## the gas-phase ligand exchange Pt(CH2CHCH2)2 + SiH2Cl2 → Pt(CH2CHCH2)Cl + SiH2ClCH2CHCH2
ωB97M-V//ωB97X-D3(BJ) results
Eckart tunnelling correction κ for the highest-energy TS at 100 °C: 1
Eckart tunnelling correction κ for the highest-energy TS at 200 °C: 1
Eckart tunnelling correction κ for the highest-energy TS at 300 °C: 1
Eckart tunnelling correction κ for the highest-energy TS at 400 °C: 1

## bare (110) face of tungsten, H2 adsorbed on a full inhibitor layer of butanal (bound by butanal → C4H7O* + ½ H2; 4.0 per nm²), A = 1.48 nm² per cell
transition-state theory on optB88-vdW//r2SCAN+rVV10 results
remark: r2SCAN+rVV10 missed its lab check on layers' densities and losses
log10[k_des,mol (s⁻¹)] at 450 °C: 13.1

## the aqueous cleavage of the Si-C bond of Si(OSiH3)3-CH3 (a cluster model of a low-k organosilicate) by H3PO4, 3 further explicit waters, etchant at 1 mol/L, direct path with no adduct
ωB97M-V/SMD//B3LYP-D4 results
remark: this method missed its lab check
ΔE‡_elec(gas) contribution to ΔG‡ (25 °C): 36.6 kJ mol⁻¹
continuum solvation correction ΔΔG_solv to the free-energy barrier at 25 °C: 88.9 kJ mol⁻¹
ΔZPE term of the free-energy barrier ΔG‡ at 25 °C: 2.3 kJ mol⁻¹
thermal correction to ΔH‡ at 25 °C (ZPE not included): -6.5 kJ mol⁻¹
entropic contribution (−TΔS‡) to the Gibbs free energy of activation at 25 °C: 72.7 kJ mol⁻¹

## amorphous In-Ga-Zn oxide (In:Ga:Zn = 3:1:2), In atom (neighbours O at 2.08, 2.08, 2.11 and 2.14 Å; H at 1.97 Å; nearest metal In at 3.00 Å; 1.97 Å from the defect) at interstitial H (charge 0; as H on metal; nearest metals Zn at 1.9 Å, In at 2.0 Å, Ga at 2.6 Å, In at 2.9 Å and Zn at 3.0 Å)
HSE06 on r2SCAN geometries results
remark: a learned potential made the glass; the structure isn't a minimum in HSE06; this form is never the stable one in HSE06
local s spin magnetization inside the PAW sphere: -0.011 electrons
p-projected spin density integrated over the atomic PAW sphere: 0.004 electrons
l = 2 spin population in the atom's PAW augmentation sphere: 0.027 electrons

## gaseous Rh(OMe)3, name: trimethoxorhodium
ωB97X-D3(BJ) results
Hirshfeld atomic charge of Rh: 0.53 e
Hirshfeld partial charge of each methoxide ligand: -0.18 e

## amorphous InGaZnO4, Zn atom (bonded to 4 O; 3.66 Å from the defect) at an O vacancy (charge 0; the missing O was bonded to 3 In and 1 Ga; nearest metals In at 1.5 Å, In at 2.1 Å, Ga at 2.5 Å, In at 2.8 Å and Ga at 3.5 Å)
r2SCAN results
remark: such values missed their lab check; a learned potential made the glass
⁶⁷Zn NMR quadrupolar coupling parameter C_Q: 17.4 MHz
EFG asymmetry parameter η: 0.28

## gaseous TaCl4(NC4H8), name: tetrachloro(pyrrolidino)tantalum
ωB97X-D3(BJ) results
maximum Cl-Ta-N angle: 111 °

## NH₂ on the (111) surface of nickel
rev-vdW-DF2 results
closest N(ads)–Ni(surf) contact: 1.92 Å
N-H bond length of the adsorbed species: 1.02 Å

## gas-phase dissociation BuPO3H2⁻ → CH3CH2CH2CH2P(O)OH⁻ + OH, parent molecule: butylphosphonic acid
ωB97M-V//ωB97X-D3(BJ) results
remark: not checked against measurements; more diffuse functions might bind the anion more; the ion is at best metastable
energy of dissociation at 0 K: 2.81 eV

## silver incorporated substitutionally at one lattice site 1.9 Å into ferromagnetic cobalt from its (0001) surface
BEEF-vdW on rescaled rev-vdW-DF2 geometries results
remark: the same calculation in rev-vdW-DF2 missed its lab check on pure metals
energy to replace one cobalt atom with silver, using solid silver and ferromagnetic solid cobalt as reservoirs: 1.83 eV
E_seg (vs. equivalent site 4.0 Å deep, negative when this site is preferred): 0.14 eV

## H loss from adsorbed CH₂NH to give CHNH* and H* on β-Mo₂N(001) with Mo/N termination
optB88-vdW//rev-vdW-DF2 results
remark: the same calculation in rev-vdW-DF2 missed its lab check
intrinsic activation energy of the surface step, from the adsorbed reactant: 0.41 eV
TS energy vs. gas-phase reactant: -2.03 eV

## monoclinic ScAl₇N₈ (Cm), W_Sc defect, ordered alloy
DD-RSH-CAM results
no-phonon line energy for electron trapping by the defect in charge state +2: 3.05 eV
relaxation energy for electron capture in charge state +2: 0.80 eV
avg. phonon energy (e⁻ capture at q = +2): 96 meV
lower bound to the Huang-Rhys S factor for electron capture at a centre in charge state +2: 8.3
classical CC-diagram barrier to nonradiative electron trapping by a defect of charge +2: 1.58 eV
emission maximum assuming radiative electron capture by a center of charge +2: 2.25 eV

## C2H6 adsorbed on 4H-SiC(0001), with one H on each top Si atom, coverage 1.02 per nm², intact
r2SCAN+rVV10 results
remark: not checked against measurements
adsorption energy (negative if bound): -0.14 eV

## hydrogenated amorphous silicon carbonitride (a-SiCN:H, 39 at.% H, Si₃₆N₂₂C₂₈H₅₄ cell), reaction Si-H + HF → Si-F + H2 of one molecule with one Si-H bond, lowest value found among bonds of this type
r2SCAN+rVV10 results
remark: barely checked against measurements; the glass is a bond-switching model; probably about 0.2 eV too low, to judge by coupled cluster on molecules
TS energy (relative to the isolated molecule and bare glass): 0.50 eV

## interstitial proton bonded to nitrogen at a (101̄0)-oriented 180° domain wall of wurtzite AlN, zigzag inversion domain boundary (IDB*), charge state q = +1, one defect per 185 Å² of wall
r2SCAN on r2SCAN+rVV10 geometries results
remark: not checked against measurements; uncorrected for its images' field, which can attract the wall
defect–domain-wall binding energy (positive = attractive): 0.528 eV
absolute domain-to-domain energy difference of the defect: 0.000 eV

## SiCl₄ over fluorinated β-Ga₂O₃(010) bearing F at 2.9 nm⁻² in terminal and 8.7 nm⁻² in bridging sites, molecular adsorption, coverage 0.73 nm⁻²
r2SCAN+rVV10 results
remark: the surface is metastable, as it has a lower form; at best metastable, as a reacted form is lower in r2SCAN+rVV10
deformation energy of the substrate: 0.69 eV
molecular deformation energy on adsorption: 1.32 eV
E_int between the deformed adsorbate and surface: -2.79 eV
nonlocal correlation contribution to the adsorption energy (dispersion): -0.44 eV
ΔZPVE upon adsorption: 0.03 eV
highest harmonic vibrational frequency of the adsorbate: 600 cm-1

## gas-phase dissociative electron attachment e⁻ + WF5(SMe) → WF4(SMe) + F⁻
PBE0-D3(BJ)//ωB97X-D3(BJ) results
remark: not checked against measurements
0 K thermochemical threshold energy: 0.86 eV

## amorphous phase of In-Ga-Zn-O with 2:1:3 cation stoichiometry, In atom (bonded to 6 O; 3.51 Å from the defect) at an O vacancy holding one H (charge +1; as H on metal; the missing O was bonded to 1 In and 2 Zn; nearest metals Zn at 2.0 Å, Zn at 2.2 Å, In at 2.5 Å, Zn at 3.0 Å and In at 3.1 Å)
LAK on r2SCAN geometries results
remark: such values missed their lab check, which had only other elements; a learned potential made the glass
¹¹⁵In NQCC (C_Q): 207 MHz

## clean monoclinic HfO₂(001) slab, surface Hf atom (bonded to 4 O and 2 H; 0.9 Å below the adsorbate-free surface's top heavy atom) beside reacted SiH4 (split into SiH3 (on Hf and O) and H (on Hf)), surface coverage 0.95 nm⁻²
HSE06 ΔSCF on r2SCAN+rVV10 geometries results
remark: its lab check passed, but had no case like this; the surface is metastable, as it has a lower form; other products may be lower; less sure for a transition metal in a compound
XPS chemical shift of Hf 4f7/2 from the substrate component: -0.12 eV

## rutile-structured SnO₂(110) after surface fluorination to 9.3 F/nm², top Sn atom (originally bonded to 5 O and 1 F) carrying 1 CH3 (the surface has 1 F fewer), surface area of 1.29 nm² per cell
r2SCAN+rVV10 results
remark: a state may be metastable; sensitive to the slab's thickness
Bader charge of the Sn atom: 2.31 e
total Bader charge on the ligands: -0.19 e
outward relaxation of the Sn atom: 0.12 Å
shortest bond length between the Sn atom and the surface: 2.13 Å
number of surface bonds retained by the Sn atom: 5

## gas-phase reaction GeMe3(OtBu) → GeMe2(OtBu) + Me
PBE0-D3(BJ) results
bond dissociation enthalpy at 298 K: 321.9 kJ mol⁻¹
entropy change of the reaction at 298 K and 1 bar: 168 J/(mol K)

## intermediate of the gas-phase reaction Al(CH3CH(CH3)O)(CH3)2 + Si(OH)(OSiH3)3 → Al(CH3)2(OH) + Si(OSiH3)3(OCH(CH3)2), singlet, with both the old and the new bonds; second reactant: a molecular model of a lone silanol; surface modeled: silica
PW6B95-D3(BJ)//ωB97X-D3(BJ) results
remark: not checked against measurements
298 K enthalpy referenced to the isolated reactants: -120.5 kJ mol⁻¹

## Ru(0001) (clean surface), ordered monolayer of the carboxylic acid C12H24O3 (R-COOH → RCOO* + ½ H2, R = 11-hydroxyundecyl)
optB88-vdW on rev-vdW-DF2 geometries results
remark: not checked against measurements; a small difference, which magnifies errors
ΔE per added molecule (3.97 → 4.54 molecules/nm², ΔE < 0 favorable): -3.1 eV
ΔE per added molecule (4.54 → 5.29 molecules/nm², ΔE < 0 favorable): -2.1 eV

## R3m InGaZnO₄ with 11.1% of the In atoms replaced by Nb (1.4×10²¹ cm⁻³), Ga and Zn ordered into separate layers, periodic C1h impurity centers in the neutral charge state, lattice vectors from r2SCAN before doping, SOC off
HSE06 on r2SCAN geometries results
remark: not checked against measurements; another form is close in energy, and other methods may prefer it
band velocity at the Fermi surface normalized to the undoped band's (corrected for the dopant array's band folding): 0.92
unfolded-band spectral weight at kF: 90 %
Nb contribution to the band at the Fermi level: 5.5 %
replaced-atom character of the undoped band at the Fermi surface: 2.9 %

## reaction of H₂O with GeH(GeH₃)(SiH₃)₂ in water to give GeH₄ and GeH(OH)(SiH₃)₂, 1 M in pure H2O, no dissociation, no explicit solvent waters
ωB97M-V/SMD//B3LYP-D4 results
remark: checked against only a few measurements
free energy of reaction ΔGr (T = 25 °C): 20.6 kJ mol⁻¹
electronic reaction energy ΔE: 40.3 kJ mol⁻¹

## an O vacancy with added H and F near the interface of amorphous Al2O3 on amorphous InGaZnO4, 6.4 Å into the amorphous InGaZnO4 from interface 1
HSE06 results
remark: one site in one model; shallow levels aren't counted
stable charge q between the valence and conduction band edges of a-InGaZnO₄: 2 e

## amorphous phase of In-Ga-Zn-O with 2:1:2 cation stoichiometry, O atom (bonded to 2 Ga and 2 Zn; to 2 Ga and 1 Zn without the defect; 2.89 Å from the defect) at an O vacancy (charge 0; the missing O was bonded to 1 In and 2 Ga; nearest metals Ga at 1.2 Å, In at 1.9 Å, Ga at 2.1 Å, Ga at 3.3 Å and Zn at 3.4 Å)
LAK on r2SCAN geometries results
remark: such values missed their lab check; a learned potential made the glass; it may ionize in a larger cell
¹⁷O NMR quadrupolar coupling parameter C_Q: -3.12 MHz

## S_W in freestanding 1L WS₂ (2H phase, biaxial strain ε = +4%)
dielectric-dependent range-separated hybrid r2SCAN results
remark: a charge is only barely stable; such values missed their lab check
trap level Et − Ev (+/0): 0.06 eV
trap depth Ec − Et (+/0): 1.85 eV
(+1/0) transition level referenced to vacuum: -6.11 eV

## IrO₂ + O⁺ + 2e⁻ channel in the electron ionization of gas-phase IrO₃
B2GP-PLYP-D3(BJ)//ωB97X-D3(BJ) results
remark: not checked against measurements; the double hybrid and the other functionals disagree; spin-contaminated
0 K thermochemical threshold energy: 17.26 eV

## gaseous Co(tfac)2, tfac: trifluoroacetylacetonato
PBE0-D3(BJ) results
molecular dipole moment: 4.14 D
highest occupied molecular orbital (HOMO) energy: -7.36 eV
calculated H-L gap: 5.18 eV
zero-point correction: 474.2 kJ mol⁻¹
S°_298: 656 J/(mol K)
harmonic vibrational frequency of the most intense IR band: 1663 cm-1

## cubic Rh (Fm3̄m), Cu_Rh defect
r2SCAN + defect scattering theory results
dρ_0/dc (c → 0): 2.53 μΩ cm per at.%

## asymmetric 61.9° grain boundary (1 -5 5)/(-7 -1 1) (Σ17) in fcc Ir
r2SCAN results
remark: not checked against measurements
GBE: 1.28 J/m^2